Calculated properties

alpha-Al2O3 [R-3c], iridium on the aluminum site, charge +2, spin 1, about C1 symmetry, nucleus: Al with 6 O at 1.81 to 2.04 Å, 2.89 Å from the atom with the most spin
functional: DD-PBE0 on HSE06 geometries
remark: the isotropic part lacks core polarization
isotropic ²⁷Al HFCC: 6.81 MHz
²⁷Al dipolar hyperfine coupling b (A∥ = a_iso + 2b): 1.15 MHz

AlN, hafnium on the aluminum site next to hafnium on the aluminum site, charge +1, spin 1/2, about Cs symmetry, nucleus: Al with 4 N at 1.88 to 1.90 Å, 5.34 Å from the atom with the most spin
functional: HSE06
remark: the isotropic part lacks core polarization
isotropic ²⁷Al HFCC: 12.0 MHz
²⁷Al dipolar hyperfine coupling b (A∥ = a_iso + 2b): 0.75 MHz